Simulation summary

Formula	Space group	Functional	Calculated G0W0 band gap without excitonic effects [eV]
KVMoO6	Cm, no. 8	G0W0@r2SCAN, before the exciton	4.91
Ba2MgB6O12	R-3, no. 148	G0W0@r2SCAN, before the exciton	8.55